Calculated properties

Crystal; Space group; System; Functional; Remark; Result
rhombohedral bismuth selenide; -; Sn incorporated on the Bi sublattice; r2SCAN+rVV10 with HSE06 band edges; "a further charge may be stable; this method missed its lab check"; "highest stable charge 1 e; lowest stable charge -1 e"
cubic ordered AlSb0.75As0.25; P-43m; F incorporated on the Sb sublattice, chemically ordered alloy; DD-RSH-CAM; -; highest stable charge 2 e
C-type lanthanum oxide; -; Pb incorporated on the La sublattice, 8a site, CN = 6 (O), d_avg = 2.45 Å; DD-RSH-CAM; this method missed its lab check; "highest stable charge 1 e; lowest stable charge -3 e"
α-arsenic triselenide; -; Nb incorporated on the As sublattice, site 4e (3 × Se, mean bond length 2.43 Å); r2SCAN+rVV10 with HSE06 band edges; -; "highest stable charge 2 e; lowest stable charge -2 e"